Simulation summary

[DFT (PBE)] WO3 [P4/nmm], -3% biaxial strain in the (001) plane (remark: doubtful): hole mass (harmonic mean over directions) = 1.496 m_e